Calculated properties

Compound; System; Theory; Remark; Result
gallium zinc oxide (amorphous, 5 Ga per 1 Zn); "Ga atom (bonded to 4 O; 3.94 Å from the defect) at an O vacancy holding one H (charge -1; as H on metal; the missing O was bonded to 3 Ga; nearest metals Ga at 1.5 Å, Ga at 1.7 Å, Ga at 1.9 Å, Ga at 3.3 Å and Ga at 3.5 Å)"; HSE06 on r²SCAN geometries; "such values missed their lab check; a learned potential made the glass; metals trap two of the electrons, and in HSE06 such forms are almost never as stable as charge +1"; NQCC C_Q for Ga-71 -18.3 MHz
Cu(111)-supported Nb6 cluster; lowest-energy structure found, unreacted with the surface; DFT (PBEsol); "the same calculation in r2SCAN+rVV10 missed its lab check; a larger cell may hold a lower, longer shape"; "−E_form per atom of the adsorbed cluster, relative to isolated adatoms (positive = stable) 2.30 eV; binding energy of one atom to the rest of the adsorbed cluster, relative to an isolated adatom (positive if bound) 2.74 eV; E_form per atom (vs. bulk metal) 1.46 eV; E_4 + E_2 − EN (adsorbed clusters, N the total number of atoms) 2.14 eV; E_3 + E_3 − EN (adsorbed clusters, N the total number of atoms) 2.44 eV"